DFT results

## epsilon-InSe, Zn_{In} (site 2 of 2), 1 in every 16 substituted
LDA results
remark: doubtful: it includes the strain energy of another functional's geometry
substitution energy E_sub: 0.66 eV

## PdIrHf4 in P4/mcc, no. 124, Au_{Pd}, 1 in every 4 substituted
r²SCAN results
substitution energy E_sub: 0.27 eV

## Ni2PtFe9 in P4/mmm, no. 123, Ag_{Fe} (next to 8 Fe), 1 in every 18 substituted
PBEsol results
substitution energy E_sub: 1.23 eV

## Zr3GeO8 in Fmm2, no. 42, P_{O} (3-fold site), 1 in every 16 substituted
MACE-MPA-0+D3(BJ) (machine-learned potential) results
substitution energy E_sub: 7.30 eV